Simulation summary

Calculations on MoCl5 adsorbed on a full inhibitor layer of acetylacetone (enol) (bound by Hacac + OH* → C5H7O2* + H2O; 2.8 per nm²), less one molecule per cell, on model native oxide of Cu: Cu2O(100), bridging OH coverage 5.6 per nm² (lateral cell area: 1.43 nm²) with rev-vdW-DF2//r2SCAN+rVV10 (remark: not checked against measurements) yield an adsorption energy for molecular (undissociated) adsorption, negative if favorable of -1.82 eV. With r²SCAN, we obtain for an H atom (neighbours Ga at 1.60 Å (which has 3 O), Zn at 2.18 Å (4 O), In at 2.29 Å (5 O); nearest O at 2.44 and 2.63 Å) at an O vacancy holding one H (charge +1; as H on metal; the missing O was bonded to 1 In, 2 Ga and 1 Zn; nearest metals Ga at 1.8 Å, Zn at 2.1 Å, In at 2.3 Å, Ga at 2.3 Å and Ga at 3.4 Å) in amorphous InGaZnO4 (remark: such values missed their lab check, which had only other elements; a learned potential made the glass) a C_Q(²H) of 0.070 MHz and an EFG asymmetry parameter η of 0.25. Calculations on Ta_B in free-standing monolayer h-BN with HSE (remark: such sites, shapes and spins missed their lab check) yield a total spin moment, charge state 0 of 2 Bohr magnetons, a nearest-neighbour Ta–N distance in charge state 0 of 1.94 Å, an atomic charge of Ta by Bader partitioning, total charge 0 of 1.64 e, a total spin moment, charge state -1 of 3 Bohr magnetons, a nearest-neighbour Ta–N distance in charge state -1 of 2.03 Å and an atomic charge of Ta by Bader partitioning, total charge -1 of 1.11 e. With ωB97M(2)//PBE0-D3(BJ), we obtain for the gas-phase reaction VHCl3 → VCl3 + H (remark: not checked against measurements) a bond dissociation energy at 298 K (as an enthalpy) of 186.9 kJ mol⁻¹. With transition-state theory on HSE06-D3(BJ)//r2SCAN+rVV10, we obtain for the etch step (*O)3SiF + MeOH(g) → (*O)2SiF(OCH3) + *OH (MeOH breaking the Si-O back bond) on SiO2 (amorphous, OH surface density 4.1/nm²) (fourfold-coordinated Si, initially 1.58 Å from F and 1.60/1.61/1.63 Å from its O neighbors, 1.63 Å bond dissociates, 1.45 nm² simulation cell) (remark: r2SCAN+rVV10 missed its lab check on barriers; one patch of a glass that a learned potential made; one site of one small amorphous model; the reference surface relaxed to a lower form; the surface is metastable, as it has a lower form) a log10 reaction rate (s⁻¹ per free site, from gas, 1 Torr, 25 °C) of -12.9, a log10 reaction rate (s⁻¹ per free site, from gas, 1 Torr, 250 °C) of -6.9, a log10 reaction rate (s⁻¹ per free site, from gas, 1 Torr, 600 °C) of -3.5, a log10 k (k in s⁻¹, reaction from the adsorbed state, 25 °C) of -10.9, a log10 k (k in s⁻¹, reaction from the adsorbed state, 250 °C) of -0.9 and a log10 k (k in s⁻¹, reaction from the adsorbed state, 600 °C) of 4.4. Calculations on a free-standing (101) slab of tetragonal (P42/nmc) ZrO2 with 3 cation layers (Miller indices based on a 3.6 × 3.6 × 5.2 Å unit cell, relaxed in-plane lattice constants, areas taken before relaxation, unpassivated) with r2SCAN+rVV10 (remark: this method missed its lab check; the film left that phase as it relaxed, and what it became depends on the search) yield a bulk-referenced out-of-plane strain between cation planes 1 and 2 (labeled from the surface, two-face average) of 2.9 %. With r2SCAN+rVV10, we obtain for a freestanding (001)-oriented film of θ-phase Al2O3 (C2/m, 6 cation layers thick) (indexing cell 11.8 × 2.9 × 5.6 Å, surface cell 2×1, HF coverage per face: 2 per 34 Å²) (remark: not checked against measurements) a surface stress σs parallel to the 5.81 Å side of the cell (+ tensile, − compressive) of -1.13 N/m, a surface stress perpendicular to the 5.81 Å cell edge (tensile positive) of -0.41 N/m and a magnitude of the shear component of the surface stress along the 5.81 Å axis of 0.02 N/m. With HSE, we obtain for a V_O–2F complex near the a-SiO2/a-InGaZnO4 interface in model 2 (a-SiO2 side of interface 2, d = 5.7 Å) (remark: one site in one model; shallow levels aren't counted) an only stable charge state within the gap of amorphous InGaZnO4 of 0.00 e. With transition-state theory on rev-vdW-DF2//r2SCAN+rVV10, we obtain for the reaction MoCl5 → MoCl4* + Cl* at a full inhibitor layer of HCOOH (bound by HCOOH → CHO2* + ½ H2; 7.2 per nm²) on bare Mo(110) (1.54 nm² cell, gas at 10 Pa) (remark: not checked against measurements; each molecule is taken to wait as the bound ion; the adsorbed precursor is ionized, so this holds only at about one per cell; the inhibitors move aside, over an unknown barrier; the product can fall back, so it assumes a further step that takes 1 s; with estimated vibrations) a log10 of the site-normalised net rate (s⁻¹) at 250 °C, parallel reactions not considered of -22.3, a log10 of the site-normalised net rate (s⁻¹) at 400 °C, parallel reactions not considered of -20.4 and a log10 of the site-normalised net rate (s⁻¹) at 550 °C, parallel reactions not considered of -19.3. Calculations on the vacancy left by removing one Si atom from the Hf/Si-terminated (110) surface of FeB-type HfSi (surface reconstruction not considered) with GGA-PBEsol (remark: not checked against measurements; another, rearranged cut of this plane is lower; this ideal face wouldn't be stable in equilibrium) yield an effective formation energy (stoichiometric bulk reference, 300 °C) of 2.18 eV. With HSE06 (partly with r2SCAN force constants) + T-matrix and Boltzmann transport, we obtain for In on Zn's site in wurtzite ZnO [P63mc] (charge +1, no free-carrier scattering, 1e20 defects/cm³) (remark: the same calculation in r2SCAN missed its lab check on dopants that give free carriers; the defect's scattering is probably a little low; the longest shear waves are probably too slow) an average inverse relaxation time for phonon-defect scattering at 0.5 THz of 0.013 ns⁻¹ and an average inverse relaxation time for phonon-defect scattering at 1 THz of 0.25 ns⁻¹. Calculations on the ligand redistribution MoO2Cl2(g) + SiH(CH3)3(g) → MoH(O)2Cl(g) + SiCl(CH3)3(g) with transition-state theory with Eckart tunneling on ωB97M-V//ωB97X-D3(BJ) (remark: not checked against measurements) yield a log10 of the per-collision reaction probability at 100 °C in the high-pressure limit of -16.3, a log10 of the per-collision reaction probability at 200 °C in the high-pressure limit of -14.1, a log10 of the per-collision reaction probability at 300 °C in the high-pressure limit of -12.6 and a log10 of the per-collision reaction probability at 400 °C in the high-pressure limit of -11.6. With GGA-PBEsol, we obtain for SrCu4As2 [R-3m] (cell and coordinates from the r²SCAN meta-GGA) a ballistic conductance per unit area across the (0001) plane of 0.243 ×10¹⁵ S/m², a ballistic conductance per unit area across the (10-10) plane of 0.307 ×10¹⁵ S/m², a ballistic conductance per unit area across the (11-20) plane of 0.299 ×10¹⁵ S/m² and a ballistic conductance per unit area across the (10-11) plane of 0.312 ×10¹⁵ S/m². With r²SCAN, we obtain for a Zn atom (neighbours O at 1.92, 1.93 and 2.02 Å; H at 1.60 Å; nearest metal Zn at 2.64 Å; 1.6 Å from the defect) at an O vacancy holding two H (charge +2; as one H on metal and a hydroxyl; the missing O was bonded to 2 In and 2 Zn; nearest metals Zn at 1.8 Å, Zn at 2.3 Å, In at 2.5 Å, In at 2.6 Å and Zn at 2.8 Å) in amorphous oxide of In and Zn in the atomic ratio 1:3 (remark: not checked against measurements; a learned potential made the glass; without the cell's charged background, about 0.2 eV higher per unit of positive charge; with the core hole its sign may differ) an initial-state Zn 1s core-level binding energy shift relative to the Zn average in the defect-free film of 0.84 eV and a Zn 1s binding energy shift without final-state effects, relative to the same atom in the absence of the defect of 0.82 eV. Calculations on W–Se divacancy in freestanding monolayer 2H-WSe2 with dielectric-dependent range-separated hybrid r2SCAN (remark: such values missed their lab check) yield a double acceptor level (-/2-) above Ev of 2.29 eV, a double acceptor level (-/2-) below Ec of 0.28 eV and an ε(-1/-2) − E_vac of -3.47 eV. Calculations on an O atom (bonded to 2 In and 2 Zn at 1.95 to 2.34 Å) in amorphous mixed oxide of indium, gallium and zinc in the atomic proportions 2:1:1 (quenched sample no. 4, free of defects) with HSE06 on r2SCAN geometries (remark: such values missed their lab check; a learned potential made the glass) yield a C_Q (e²qQ/h) of ¹⁷O of 1.37 MHz. Calculations on the electron-induced dipolar dissociation of gaseous GaH(NH2) into GaH⁺ and NH2⁻ with ωB97M-V//ωB97X-D3(BJ) (remark: not checked against measurements) yield a thermochemical threshold Eth(0 K) of 9.89 eV. With ωB97M-V/SMD//B3LYP-D4, we obtain for H3PO4(aq) + InCl2(AsH2)(H2O)(aq) → P(O)(OH)2(OInCl2(H2O))(aq) + AsH3(aq) (purely implicit solvation in pure water, undissociated molecules at 1 M) (remark: checked against only a few measurements) a Gibbs free energy of reaction at 25 °C of 10.5 kJ mol⁻¹ and an electronic reaction energy ΔE of 6.5 kJ mol⁻¹. Calculations on the gas-phase reaction MnCl(CO)5 → MnCl(CO)4 + CO with a collision-limit estimate on r2SCAN-D4//PBE0-D3(BJ) (remark: not checked against measurements) yield an upper limit of log10 k∞ (k∞ in s⁻¹) at 200 °C of 4.6, an upper limit of log10 k∞ (k∞ in s⁻¹) at 300 °C of 7.1 and an upper limit of log10 k∞ (k∞ in s⁻¹) at 400 °C of 8.7. Calculations on the gas-phase dissociation BMe2(OH) → BMe2 + OH with CCSD(T)//ωB97X-D3(BJ) (remark: not checked against measurements) yield a bond strength (BDE, 0 K) of 6.39 eV. With RPBE//r2SCAN+rVV10, we obtain for an inhibitor layer of butylamine (bound by BuNH2 → C4H10N* + ½ H2) on bare W(110) surface (lateral cell area: 1.48 nm²) (remark: r2SCAN+rVV10 missed its lab check on layers' densities and losses; this form may be reached only by further steps) a stepwise reaction energy per added molecule for a coverage increase from 0 to 0.7 molecules/nm² of -0.56 eV, a stepwise reaction energy per added molecule for a coverage increase from 0.7 to 1.3 molecules/nm² of -0.67 eV, a stepwise reaction energy per added molecule for a coverage increase from 1.3 to 2 molecules/nm² of -0.34 eV, a stepwise reaction energy per added molecule for a coverage increase from 2 to 2.7 molecules/nm² of -0.56 eV, a stepwise reaction energy per added molecule for a coverage increase from 2.7 to 3.4 molecules/nm² of 0.03 eV and a stepwise reaction energy per added molecule for a coverage increase from 3.4 to 4 molecules/nm² of -0.12 eV. Calculations on an intermediate in the gas-phase exchange of ligands between BF3 and BCl3 to give BClF2 and BCl2F (singlet state, after bond formation but before bond cleavage) with r2SCAN-D4//ωB97X-D3(BJ) (remark: not checked against measurements) yield an enthalpy relative to the separated reactants at 298 K of 55.0 kJ mol⁻¹. Calculations on dmbd adsorbed on Ru/Si-terminated CsCl-type RuSi(110) (dmbd: 2,3-dimethylbutadiene) with detailed balance with unit sticking on optB88-vdW//rev-vdW-DF2 (remark: the same calculation in rev-vdW-DF2 missed its lab check on binding energies) yield a log10 k_des(200 °C) in s⁻¹ of 4.5, a log10 k_des(300 °C) in s⁻¹ of 6.9 and a log10 k_des(400 °C) in s⁻¹ of 8.7. With ωB97X-D3(BJ), we obtain for gaseous InMe2⁺ (singlet, cation of: dimethylindium) a Hirshfeld partial charge on indium of 0.96 e and a Hirshfeld charge per methyl ligand of 0.02 e. With r2SCAN+rVV10, we obtain for 4H-SiC(0001), with one H on each top Si atom, after adsorbing 6.1 HCl per nm² (0.98 nm² cell) (remark: a rebuilt layer, which a real surface needn't reach; from a provisional projection; on the hexagonally stacked one of this polytype's two terraces) a ⟨ICOHP⟩ of intact C–Si back bonds, before modification, surface C sites taking up 1 added H of -7.08 eV and a mean ICOHP of the intact C–Si back bonds after modification, for surface C bonded to 1 added H of -7.24 eV. Calculations on the gas-phase reaction Sn(iPr-amd)2 → Sn(iPr-amd) + iPr-amd (iPr-amd: N,N'-diisopropylacetamidinato) with r2SCAN-D4//PBE0-D3(BJ) (remark: not checked against measurements) yield a bond dissociation energy at 298 K (as an enthalpy) of 280.8 kJ mol⁻¹. With optB88-vdW//PBE0-D3(BJ), we obtain for the gas-phase reaction CH3C(CH2)NC(CH3)NC(CH3)CH3 → CH3C(CH2)NCCH3 + CH3C(CH3)N (remark: not checked against measurements) an enthalpy of reaction at 298 K of 317.1 kJ mol⁻¹. Calculations on Li4Ba3Sb4 [Immm] (r2SCAN structure, axes a < b < c) with PBEsol + Boltzmann transport with a constant mean free path (remark: not checked against measurements; without dispersion, so weakly bound layers or chains may lie too far apart; it has a gap, or nearly one, in some functional, so may be no metal) yield a transverse Lorentz-force magnetoresistance Δρ/ρ (mean over three axes, B × MFP = 100 T nm) of 6.0 %, a transverse Lorentz-force magnetoresistance Δρ/ρ (mean over three axes, B × MFP = 1000 T nm) of 170 %, an orbital magnetoresistance with field parallel to current (average of three axes, B times mean free path = 100 T nm) of 1.8 % and an orbital magnetoresistance with field parallel to current (average of three axes, B times mean free path = 1000 T nm) of 16 %. With HSE06 ΔSCF on r2SCAN+rVV10 geometries, we obtain for a Cl atom (in Cl3Hf; bonded to Hf; accepting an H bond from N; one of 2 alike) of the adsorbed product of the step N-H* + HfCl4 → N-HfCl3* + HCl on β-Si3N4(10-10) with 4.5 NH2 and 4.5 NH per nm² (coverage 0.76 per nm²) (remark: not checked against measurements; the product may have lower forms) a Cl 2p3/2 binding energy shift relative to Cl bonded to Hf in gas-phase HfCl4 of -3.16 eV. Calculations on e + YO(OH) → O + Y(OH)+ + 2e (dissociative ionization, gas phase) with ωB97M-V//ωB97X-D3(BJ) (remark: not checked against measurements) yield a thermochemical threshold Eth(0 K) of 12.19 eV. Calculations on CCO* → C2* + O* on Ni(111) with optB88-vdW//rev-vdW-DF2 (remark: not checked against measurements) yield a surface reaction energy ΔE, each adsorbate in its own cell of 0.60 eV. Calculations on the reaction SiH2* → SiH* + H* (decomposition of an adsorbed fragment; the group's H moves to a surface Si atom that is two bonds from its site) bridging the two atoms of one dimer (Si and Si) on otherwise clean Si(001)-2×1 at ε∥ = +3.0% (2.51 nm² slab cell) with r2SCAN+rVV10 (remark: a bare dimer is flat rather than buckled in some state; on this stretched face a flat dimer may be lower; the path was followed in a higher electronic state) yield a H-Si bond length of the newly formed bond in the product of 1.49 Å.